| Formula | Space group | Functional | Remark | Formation energy [eV/atom] |
|---|---|---|---|---|
| InPdTiZr | P4mm, tetragonal | rev-vdW-DF2 | doubtful: it includes the strain energy of another functional's geometry | -0.4 |